1. Cd$_2$Au$_4$Ba (No. 58): r2SCAN volume 22.8 Å^3/atom